## a free-standing (011) film of 8 cation layers cut from antipolar orthorhombic (Pbca) Hf0.5Zr0.5O2, indexed on a 10.0 × 5.2 × 5.1 Å cell, Hf and Zr in alternate planes, with 3 H2O taken up on each face per 73 Å² cell
one-shot HSE06 on r2SCAN+rVV10 orbitals and geometries results
remark: not checked against measurements; sensitive to the arrangement of H
shift in bulk-based ionization potential from the bare-slab value (averaged over both surfaces): -0.10 eV

## slab model of the antipolar orthorhombic Pbca ZrO2 (100) surface (free-standing, 6 cation layers), indexed with a = 10.1 Å, b = 5.3 Å, c = 5.1 Å, coverage of 1 NH3 per 27 Å² on each surface
r2SCAN+rVV10 results
remark: not checked against measurements; the bare film is only metastable; sensitive to the arrangement of H
shift in bulk-based ionization potential from the bare-slab value (averaged over both surfaces): -2.00 eV